the SiF4 adsorbate on Ir(111) was studied in RPBE//rev-vdW-DF2 (remark: the same calculation in rev-vdW-DF2 missed its lab check), where its adsorption energy (negative if bound) equals 0.12 eV and its formation energy (against HF(g), SiH4(g) and H2(g)) equals -4.51 eV.
PH3 adsorbed on α-cristobalite SiO2(101) with 4.9 F per nm² (molecularly adsorbed at 0.61 per nm²) was studied in rev-vdW-DF2//r2SCAN+rVV10 (remark: not checked against measurements), where its adsorption energy (negative if bound) equals -0.21 eV.
NH3 on clean Ge(100)-p(2×2) with buckled dimers (molecularly adsorbed at 0.78 per nm²) was studied in HSE06-D3//r2SCAN+rVV10 (remark: the same calculation in r2SCAN+rVV10 missed its lab check), where its adsorption energy (negative if bound) equals -1.20 eV.
BuSH adsorbed on Si(100)-(2×1), with one Cl on each dimer atom (molecularly adsorbed at 0.85 per nm²) was studied in RPBE-D3//r2SCAN+rVV10 (remark: not checked against measurements), where its adsorption energy (negative if bound) equals -0.34 eV.
Within optB88-vdW//rev-vdW-DF2, CH2CNH on δ-Ni2Si(100), Ni-terminated, in the b < a < c axis setting (remark: the same calculation in rev-vdW-DF2 missed its lab check) is found to have an adsorption energy (negative if bound) of -1.96 eV and a formation energy (against CH4(g), NH3(g) and H2(g)) of 2.27 eV.
Within RPBE-D3//r2SCAN+rVV10, Mo(NtBu)2(NMe2)2 adsorbed on Si0.5Ge0.5(100)-(2×1), with one H on each dimer atom (molecularly adsorbed at 0.41 per nm²) (remark: not checked against measurements; one random arrangement of the alloy) is found to have an adsorption energy (negative if bound) of -0.66 eV.
Mo(NMe2)4 adsorbed on bare TiN(100) (molecularly adsorbed at 0.86 per nm²) was studied in r2SCAN+rVV10 (remark: this method missed its lab check), where its adsorption energy (negative if bound) equals -3.27 eV.
pyridine adsorbed on chlorinated monoclinic HfO2(-111), with 2.3 terminal Cl and 6.9 bridging Cl per nm² (coverage 0.76 per nm², intact) was studied in ωB97M-V//r2SCAN+rVV10 (remark: not checked against measurements), where its adsorption energy (negative if bound) equals -0.53 eV.
tBuNH2 adsorbed on bare Rh(111) (molecularly adsorbed at 1.01 per nm²) was studied in r2SCAN+rVV10 (remark: this method missed its lab check), where its adsorption energy (negative if bound) equals -1.66 eV.
H2O adsorbed on Ru(0001), with a full layer of H in fcc hollows (coverage 0.99 per nm², intact) was studied in r2SCAN+rVV10 (remark: not checked against measurements), where its adsorption energy (negative if bound) equals -0.18 eV.
Within r2SCAN+rVV10//rev-vdW-DF2, MoF6 on F-precovered Mo(110) (10.7 F/nm²) (surface cell area 1.12 nm²) (remark: the same calculation in rev-vdW-DF2 missed its lab check on clean surfaces; the layer rearranges into a higher form than its reference, and a lower one may exist; the layer has a lower arrangement that the search missed) is found to have an adsorption energy (negative if bound) of -2.42 eV and a change in adsorption energy from the clean surface (positive if weaker) of 0.96 eV.
PH3 bound to hydroxylated monoclinic ZrO2(-111), areal density of bridging OH 4.5/nm² (molecularly adsorbed at 0.75 per nm²) was studied in r2SCAN+rVV10 (remark: not checked against measurements), where its adsorption energy (negative if bound) equals -0.60 eV.